Computed values

formula	symmetry	case	functional	remark	result	observed
AgCu8	C2/m, monoclinic	-	HSE06	-	volume 12.7 Å³ per atom	-
(11-20) CdSn2As2 surface	R-3m, rhombohedral	6.1 Å film	PET-OMAD-S (machine-learned potential)	-	surface energy 0.60 J/m²	-
Al6Te5Se	-	free-standing 2D crystal	WC	doubtful	ionization potential 5.12 eV	-
Ba2CuZn	R3m, rhombohedral	-	PBEsol	-	lowest optical phonon at the zone centre (negative if imaginary) 45.12 cm⁻¹	-
AlFe9Si6	Amm2	close pair	HSE06	-	density of states within about 0.4 eV of the Fermi level 0.224 states/eV per atom; spin polarisation near the Fermi level -26.33 %; largest spin moment on one atom 2.710 μB	-
potassium metatantalate	Cmmm, orthorhombic	point defect V_Ta^{×}, 40-atom cell	M05-2X	doubtful	computed widest gap near the Fermi level 6.416 eV	undoped KTaO3 (perovskite, Pm-3m): band gap 3.6 eV
(11-20) ordered KPbAs0.5Sb0.5 surface	P3m1, trigonal	8.8 Å film	LDA	-	electron affinity 2.73 eV	-
Sc4Ga2O	-	(100) slab, about 8 Å thick (on the ordered crystal's own axes), with Al for the outermost Sc	PBEsol	-	mean distance to the nearest neighbour 2.322 Å; height between the outermost atoms 6.351 Å; distance from a replaced site to the nearest atom of the rest of the film 1.985 Å	-
MgSc2Pd3	P4/mmm, tetragonal	-	r2SCAN+D3(BJ)	-	density of states within about 0.4 eV of the Fermi level 0.491 states/eV per atom	-
Ni4Cu3Al	I4/mmm	(100) surface, 9.0 Å film	PBEsol	-	work function 4.88 eV	-
Mg2LaAg	F-43m, cubic	-	MS-B86bl	-	density of states within about 0.4 eV of the Fermi level 0.592 states/eV per atom	-
(10-10) Hf2CuZn6 surface	P-3m1, trigonal	9.2 Å film	HSE06	-	work function 3.89 eV	-
(10-10) CaNi2Ga surface	P63/mmc, hexagonal	10.6 Å film	MACE-MPA-0 (machine-learned potential)	-	surface energy 1.41 J/m²	-
(1 0 0) WMoC surface	Pca21, orthorhombic	9.0 Å film	PET-MAD-S 1.6 (machine-learned potential)	-	surface energy 3.30 J/m²	-
TiNbVSn	F-43m	(110) surface, 4.5 Å film	r2SCAN	doubtful	density of states within about 0.2 eV of the Fermi level 0.876 states/eV per atom; spin polarisation near the Fermi level 1.50 %; largest spin moment on one atom 2.006 μB	-
ScHf2Co4Si4	C2/m, monoclinic	point defect Zr_Hf, 1 in 6	HSE06	-	substitution energy -0.05 eV	-